Computed values

| Crystal | Space group | Method | Result |
|---|---|---|---|
| KTcP | P4/nmm | r2SCAN+rVV10 | ωp 3.31 eV; √⟨v_F²⟩ 4.17 ×10⁵ m/s; figure of merit ρ0λ 19.9 ×10⁻¹⁶ Ω m²; minimum plasma frequency 1.71 eV; maximum plasma frequency 3.87 eV; product of resistivity and electron mean free path along the most favourable axis 15.0 ×10⁻¹⁶ Ω m² |
| HfNi₅ | F4̄3m | DFT (r2SCAN) | ωp 2.84 eV; √⟨v_F²⟩ 2.22 ×10⁵ m/s; figure of merit ρ0λ 16.8 ×10⁻¹⁶ Ω m²; transport spin polarisation 17 % |
| La3AgAl3Sn2 | P-62m | DFT (r2SCAN) | ωp 2.86 eV; √⟨v_F²⟩ 4.32 ×10⁵ m/s; figure of merit ρ0λ 26.8 ×10⁻¹⁶ Ω m²; minimum plasma frequency 2.39 eV; maximum plasma frequency 3.07 eV; product of resistivity and electron mean free path along the most favourable axis 23.6 ×10⁻¹⁶ Ω m² |
| MnNi₅ | Amm2 | DFT (r2SCAN) | ωp 5.65 eV; √⟨v_F²⟩ 3.90 ×10⁵ m/s; figure of merit ρ0λ 8.19 ×10⁻¹⁶ Ω m²; minimum plasma frequency 5.17 eV; maximum plasma frequency 6.37 eV; product of resistivity and electron mean free path along the most favourable axis 5.80 ×10⁻¹⁶ Ω m² |
| MgPd₆Pt₅ | Cmmm | DFT (r2SCAN) | ωp 4.53 eV; √⟨v_F²⟩ 3.20 ×10⁵ m/s; figure of merit ρ0λ 9.36 ×10⁻¹⁶ Ω m²; minimum plasma frequency 4.05 eV; maximum plasma frequency 4.91 eV; product of resistivity and electron mean free path along the most favourable axis 8.19 ×10⁻¹⁶ Ω m² |
| La₃N₂ | P3̄m1 | r2SCAN+rVV10 | ωp 3.05 eV; √⟨v_F²⟩ 4.23 ×10⁵ m/s; figure of merit ρ0λ 23.6 ×10⁻¹⁶ Ω m²; minimum plasma frequency 2.52 eV; maximum plasma frequency 3.28 eV; product of resistivity and electron mean free path along the most favourable axis 21.3 ×10⁻¹⁶ Ω m² |
| Cs2MgInSb2 | Ibam | r2SCAN+rVV10 | ωp 2.18 eV; √⟨v_F²⟩ 7.21 ×10⁵ m/s; figure of merit ρ0λ 75.0 ×10⁻¹⁶ Ω m²; minimum plasma frequency 0.09 eV; maximum plasma frequency 2.96 eV; product of resistivity and electron mean free path along the most favourable axis 40.8 ×10⁻¹⁶ Ω m² |
| Rb₃CdSn₄ | Pmmn | DFT (r2SCAN) | ωp 2.42 eV; √⟨v_F²⟩ 5.58 ×10⁵ m/s; figure of merit ρ0λ 57.3 ×10⁻¹⁶ Ω m²; minimum plasma frequency 0.73 eV; maximum plasma frequency 3.66 eV; product of resistivity and electron mean free path along the most favourable axis 33.7 ×10⁻¹⁶ Ω m² |
| Ti3Fe4Al | P4/mmm | DFT (r2SCAN) | ωp 3.83 eV; √⟨v_F²⟩ 4.65 ×10⁵ m/s; figure of merit ρ0λ 16.3 ×10⁻¹⁶ Ω m²; minimum plasma frequency 2.89 eV; maximum plasma frequency 4.22 eV; product of resistivity and electron mean free path along the most favourable axis 13.7 ×10⁻¹⁶ Ω m² |
| La₄Ru₃C₅ | C2/m | DFT (r2SCAN) | ωp 1.71 eV; √⟨v_F²⟩ 2.31 ×10⁵ m/s; figure of merit ρ0λ 42.9 ×10⁻¹⁶ Ω m²; minimum plasma frequency 0.96 eV; maximum plasma frequency 2.15 eV; product of resistivity and electron mean free path along the most favourable axis 29.0 ×10⁻¹⁶ Ω m² |
| Cu₁₅Ga | P4/mmm | DFT (r2SCAN) | ωp 7.83 eV; √⟨v_F²⟩ 9.73 ×10⁵ m/s; figure of merit ρ0λ 8.08 ×10⁻¹⁶ Ω m²; minimum plasma frequency 7.79 eV; maximum plasma frequency 7.85 eV; product of resistivity and electron mean free path along the most favourable axis 7.91 ×10⁻¹⁶ Ω m² |
| Zr₆In₅Al | Immm | DFT (r2SCAN) | ωp 4.21 eV; √⟨v_F²⟩ 5.24 ×10⁵ m/s; figure of merit ρ0λ 15.3 ×10⁻¹⁶ Ω m²; minimum plasma frequency 3.45 eV; maximum plasma frequency 4.56 eV; product of resistivity and electron mean free path along the most favourable axis 12.9 ×10⁻¹⁶ Ω m² |